Task: estimate the PBEsol result for silicon-site gallium (site 2 of 5) in SnSi<sub>5</sub> in Cmc2<sub>1</sub>, No. 36 (1 of 30 replaced).
Answer: substitution energy 0.09 eV

Task: estimate the PET-MAD-S 1.6 (machine-learned potential) result for Sb substituting for Ti in a sheet of HfZrTi2S8 (1 in 6).
Answer: substitution energy 3.91 eV

Q: What does PBEsol give for carbon-site boron in Ag<sub>3</sub>FeC<sub>6</sub>N<sub>6</sub> in P-31m, No. 162 (1 of 12 replaced)?
A: The substitution energy is 0.91 eV.

Task: estimate the r²SCAN+rVV10+SOC result for silver-site lead in CuAgYCa in F-43m, No. 216 (1 of 8 replaced) (remark: doubtful).
Answer: substitution energy -1.01 eV

Task: estimate the LDA result for chlorine-site tellurium (site 1 of 3) in cesium tetrachloroaluminate (CsAlCl<sub>4</sub>) in Pnma, No. 62 (1 of 32 replaced) (remark: doubtful: it includes the strain energy of another functional's geometry).
Answer: substitution energy 3.81 eV

Task: estimate the PBEsol result for indium-site mercury in AlInScY in P4mm, No. 99 (1 of 8 replaced).
Answer: substitution energy -0.13 eV

Q: What does r²SCAN give for Sn substituting for Tl in PdTl2F6 in Fm-3m (1 in 8)?
A: The substitution energy is -0.26 eV.

Q: What does HSE06 give for Sr substituting for Y in YFeC in P42/mmc (1 in 8) (remark: doubtful)?
A: The substitution energy is 2.11 eV.